First-principles data

Within WC, HfTaSi in Ima2 is found to have a density of states within about 0.2 eV of the Fermi energy of 0.537 states/eV per atom.